Simulation summary

Within diffusion Monte Carlo on cohesion (with LDA's fixed nodes, against r2SCAN+rVV10), AlSbO3 (space group R-3) is found to have a correction by diffusion Monte Carlo to the cohesive energy of -0.14 eV per atom.
strontium magnesium tetrafluoride (space group C2/c) was studied in diffusion Monte Carlo on cohesion (with LDA's fixed nodes, against r2SCAN), where its correction by diffusion Monte Carlo to the cohesive energy equals -0.05 eV per atom.
Y3ScO6 (space group Ia-3) was studied in diffusion Monte Carlo on cohesion (with LDA's fixed nodes, against r2SCAN), where its correction by diffusion Monte Carlo to the cohesive energy equals 0.01 eV per atom.
tetrafluorobenzoquinone (space group P21/c) was studied in diffusion Monte Carlo on cohesion (with LDA's fixed nodes, against r2SCAN+rVV10), where its correction by diffusion Monte Carlo to the cohesive energy equals -0.12 eV per atom.
Within diffusion Monte Carlo on cohesion (with LDA's fixed nodes, against r2SCAN), Mg4TeS3 (space group Pm-3m) is found to have a correction by diffusion Monte Carlo to the cohesive energy of -0.04 eV per atom.
Within diffusion Monte Carlo on cohesion (with LDA's fixed nodes, against r2SCAN), K-phase YSiO2N (space group C2/c) is found to have a correction by diffusion Monte Carlo to the cohesive energy of 0.02 eV per atom.
BaSrSiS4 (space group P21/m) was studied in diffusion Monte Carlo on cohesion (with LDA's fixed nodes, against r2SCAN+rVV10), where its correction by diffusion Monte Carlo to the cohesive energy equals -0.22 eV per atom.
Within diffusion Monte Carlo on cohesion (with LDA's fixed nodes, against r2SCAN), lithium perchlorate (space group Pnma) is found to have a correction by diffusion Monte Carlo to the cohesive energy of -0.18 eV per atom.